DFT results

compound & symmetry & case & method & result & experiment \\
\hline
ZnMgGeS$_{4}$ & No. 82 & uniaxial [110] strain of +2.4%, laterally clamped & DFT-r2SCAN & lowest zone-center optical phonon frequency (negative if imaginary) 108.4 cm⁻¹; direction-averaged optical dielectric constant 4.965; orientationally averaged refractive index in the long-wavelength limit 2.228 & - \\
ordered Si$_{0.5}$Ge$_{0.5}$ & No. 187 & (0001) biaxial strain, ε = +1% & DFT-HSE06 & theoretical bandgap 0.97 eV & Si0.5Ge0.5 (alloy, amorphous): optical gap = 1.45 eV (film, hydrogenated a-Si,Ge:H, about 50 at.% Ge, glow discharge, Tauc plot) \\
NbSi$_{2}$ & No. 11 & - & PBEsol+DMFT & largest long-lived d-shell local moment in the paramagnetic state 0.081 μB; largest equal-time local magnetic moment of any d shell 1.704 μB; quasi-particle mass in units of the bare band mass 1.059 & - \\
ZnHg$_{2}$CdTe$_{4}$ & No. 115 & - & DFT-HSE06 & theoretical bandgap 0.75 eV & - \\